DFT results

- Si-on-C substitution near the interface of a nitrided SiO₂ layer on 4H-SiC(112̄0), 4-fold Si-coordinated site in 4H-SiC, 3.8 Å away from interface 2: TASK (remark: one site in one model; the same calculation in HSE06 missed its lab check) transition level above valence band of 4H-SiC (+1/0) 0.12 eV
- complex of added chlorine and a trivalent carbon center (back-bonded to three Si) near the interface in Al₂O₃-covered 4H-SiC(0001), interface 2 (Al₂O₃ on the carbon face, (0001̄), of 4H-SiC), 1.0 Å into the 4H-SiC: r2SCAN (remark: one site in one model; a metastable level in HSE06; a lower structure may be missing; includes a wider rearrangement of the stack; involves a charge that breaks a bond of the interface's own; the carrier is trapped on other atoms nearby; the same calculation in HSE06 missed its lab check) transition level above valence band of 4H-SiC (0/-2) 0.46 eV, transition level above valence band of 4H-SiC (-1/-2) 0.10 eV